Formula, Symmetry, Case, measured, Functional, Remark, Result
wurtzite boron nitride (11-20), -, 7.7 Å thick film, "bulk BN (hexagonal, P63/mmc): band gap 6.4 eV (approximate)", HSE06@PBE, -, calculated electronic band gap 5.46 eV
Sn2Si3Ge4C, P3m1, -, -, DFT-PBE, -, theoretical density 4.616 g/cc; nearest-neighbor distance averaged over all atoms 2.360 Å; unit-cell edge length a 3.954 Å; c 16.58 Å; average nearest-neighbor distance around C (CN = 4) 2.229 Å; average nearest-neighbor distance around Ge (CN = 4) 2.510 Å
TiSiO4 (titanium orthosilicate), Cmmm, "(010) surface, 9.5 Å thick film", -, DFT-PBE, -, surface energy per unit area 1.09 J/m2
Ir2Pd3 (001), Immm, 13.6 Å thick film, -, vdW-DF-cx, -, average DOS within approximately ±0.2 eV of the Fermi level 1.474 states/eV per atom
Bi2Sb2SeTe5, P-1, "Pb replacing Bi, 1 out of 6", -, DFT (LDA), -, calculated highest occupied to lowest unoccupied eigenvalue gap 0.000 eV
NaScZn4N4 (100), P2/m, 17.3 Å thick film, -, PBE0, -, calculated Eg^dir 2.673 eV
wurtzite InP, P63mc, "(11-20) surface, 8.4 Å film", InP (F-43m): ionisation energy 5.7 eV (photoemission threshold), DFT-PBE, -, valence band maximum below the vacuum level 5.38 eV
MnNi3, -, "(111) film, about 8 Å thick", -, DFT-PBE, -, net spin moment 1.29 μB/atom
In3GaN4 (11-20), R3m, 5.2 Å thick film, -, DFT-HSE06, -, calculated electronic band gap 1.43 eV
Mg2Zn5CdO8, Pm, -, -, DFT-PBEsol, -, electron band mass 0.17 m_e
Ge2MoCrTe6, R3, "two-dimensional crystal, 2L", -, PBE+D3(BJ), -, net spin moment 0.56 μB/atom
IrCoAl2 (110), P4/mmm, 6.2 Å thick film, -, DFT-PBE, doubtful: it includes the strain energy of another functional's geometry, surface energy per unit area 2.13 J/m2
GaP (gallium phosphide), -, "Si replacing Ga, 1 out of 16", -, DFT-PBE, -, unit-cell edge length a 5.497 Å; average distance from the impurity site to the 4 nearest atoms 2.301 Å; ΔV/V (per-atom volumes) -0.234 %
rock-salt SrTe, Fm-3m, "(110) surface, 4.8 Å film", -, MACE-MPA-0 (machine-learned potential), -, surface energy per unit area 0.47 J/m2
MnVBi2, P-3m1, -, -, DFT (LDA), -, net spin moment 1.40 μB/atom
β-nickel monoaluminide, -, "Li replacing Ni, 1 out of 16", -, DFT-PBE, -, substitution energy E_sub 1.00 eV